We ran PBEsol on a (010)-oriented Sc2GaN3 surface (space group Immm) (t_film = 6.7 Å) and found that its VBM depth below vacuum is 4.1 eV.

We ran revPBE on a (100)-oriented orthorhombic ZnGeN2 surface (space group Pna2_1) (t_film = 8.3 Å) and found that its VBM depth below vacuum is 5.4 eV.

When a 2D sheet of yellow TlI (4 monolayers) is calculated with HSE06@PBE, the VBM depth below vacuum is 5.5 eV. In the lab, TlI (Cmcm) shows an ionisation energy of 5.6 eV (p-type).

We ran HSE06@PBE on a 2D sheet of Bi3SbS2TeSe3 (space group Cm) (1-layer-thick film) (remark: doubtful) and found that its VBM depth below vacuum is 6.3 eV.

When a (110)-oriented film of CdSe (approximately 13 Å thick) is calculated with MS2, the VBM depth below vacuum is 5.9 eV.

We ran r2SCAN+rVV10 on a (11-20)-oriented film of ordered In0.5Ga0.5P0.5As0.5 (thickness: approx. 8 Å, indexing: ordered cell, substitution: N for outermost As) and found that its VBM depth below vacuum is 5.4 eV.

We ran LDA on the (11-20) surface of Zn2SeTe (space group R3m) (8.4 Å film) and found that its VBM depth below vacuum is 5.4 eV.

When a 2D sheet of BiTeCl (space group P6_3mc) (3 monolayers) is calculated with r2SCAN+D3(BJ) (remark: doubtful), the VBM depth below vacuum is 7.1 eV.

When a (010)-oriented film of GaAl2N3 (film thickness ~14 Å, {110}-oriented with respect to the parent cubic axes, Y in place of the outermost Al) is calculated with PBE, the VBM depth below vacuum is 2.9 eV.

When a (0001)-oriented α-quartz SiO2 surface (t_film = 9.1 Å) is calculated with TPSS, the VBM depth below vacuum is 8.4 eV. Experiment gives SiO2 (amorphous) an ionisation energy of 9.4 eV.

We ran LDA on a sheet of PbSb2Te4 (space group R-3m) (2 layers) and found that its VBM depth below vacuum is 5.0 eV.

We ran r2SCAN on P substituting for S in a sheet of InS (12.5% P) (remark: doubtful) and found that its VBM depth below vacuum is 6.3 eV.

We ran r2SCAN on a 2D sheet of MoSeTe (space group R3m) (3 monolayers) (remark: doubtful) and found that its VBM depth below vacuum is 5.7 eV.

We ran PBEsol+D3 on a (010)-oriented ordered GaP0.4As0.6 surface (space group Cm) (t_film = 3.9 Å) and found that its VBM depth below vacuum is 5.4 eV.

When a sheet of Bi2SSe2 (space group R-3m) (3 layers) is calculated with HSE06, the VBM depth below vacuum is 5.8 eV.

When a (001)-oriented Zr2N2O surface (space group Pnma) (t_film = 16.8 Å) is calculated with PBEsol, the VBM depth below vacuum is 4.9 eV.

We ran HSE06@PBE on a (10-10)-oriented GaN surface (t_film = 8.3 Å) and found that its VBM depth below vacuum is 6.5 eV. Experiment gives GaN (P63mc) an ionisation energy of 7.5 eV (p-type; sum of electron affinity and band gap).

When a sheet of WMoS4 (space group Pm) (1 layer) is calculated with revTPSS, the VBM depth below vacuum is 5.8 eV.

When a (010)-oriented ordered Cd0.6Zn0.4Se0.8Te0.2 surface (space group Cm) (t_film = 4.3 Å) is calculated with PBE, the VBM depth below vacuum is 5.7 eV.

When a (11-20)-oriented CuPt-ordered GaP0.5As0.5 surface (t_film = 4.0 Å) is calculated with HSE06@PBE, the VBM depth below vacuum is 5.8 eV.

We ran r2SCAN+rVV10 on the (11-20) surface of PbSnSTe (space group R3m) (8.6 Å film) and found that its VBM depth below vacuum is 4.7 eV.

We ran r2SCAN on In substituting for Cd in a sheet of CdBr2 (1 in 12) and found that its VBM depth below vacuum is 5.3 eV.

When a sheet of MgCdI4 is calculated with r2SCAN, the VBM depth below vacuum is 6.6 eV.

We ran HSE06@PBE on a (11-20)-oriented ordered Hg0.5Zn0.5S0.5Se0.5 surface (space group P3m1) (t_film = 8.1 Å) and found that its VBM depth below vacuum is 6.5 eV.